LiEu2IrO6 (P21/c) was studied in DFT (r2SCAN), where its shortest Ir–O bond length equals 1.93 Å, its shortest Li–O bond length equals 2.03 Å and its shortest Eu–O bond length equals 2.34 Å.
Mn2Pd4AlSn (R-3m) was studied in DFT (r2SCAN), where its 3d-projected local density of states at the Fermi level per eV per manganese atom equals 0.26, its 4d-projected local density of states at the Fermi level per eV per palladium atom equals 0.19, its 3p-projected local density of states at the Fermi level per eV per aluminum atom equals 0.42, its 5s-projected local density of states at the Fermi level per eV per tin atom equals 0.063 and its 5p-projected local density of states at the Fermi level per eV per tin atom equals 0.41.
VMoPt6 (C2/m) was studied in DFT (r2SCAN), where its enthalpy of formation equals -0.4 eV/atom.
LaPtGa4 (Cmcm) was studied in DFT (r2SCAN), where its shortest Pt–Ga bond length equals 2.45 Å, its minimum Ga–Ga interatomic distance equals 2.65 Å and its shortest La–Ga bond length equals 2.94 Å.
Within DFT (r2SCAN), Hf2Ni (C2/m) is found to have a ħω_p (intraband, unscreened) of 2.93 eV, a minimum principal-axis bare plasma energy ħω_p,min of 2.48 eV, a lowest plasmon energy ħω_pl of 15.76 eV, a localized surface plasmon resonance quality factor −ε1/ε2 at 633 nm of 0.09, a solar absorptance αs (opaque) of 42 % and a VLT (10 nm film) of 22 %.
Within r2SCAN+U, LiIn2NpBr6 (P21/c) is found to have a magnitude of the In quadrupole coupling constant of 31.0 MHz and an In NQR frequency ν_NQR (highest line) of 5.10 MHz.
Within hybrid DFT (HSE06), Na2AgNiF6 (P21/c) is found to have a magnitude of the largest Ni magnetic moment within atomic spheres of 1.71 Bohr magnetons and a magnitude of the largest Ag magnetic moment within atomic spheres of 0.60 Bohr magnetons.
Cs3AlS3 (P21/c) was studied in r2SCAN+rVV10, where its enthalpy of formation equals -1.5 eV/atom.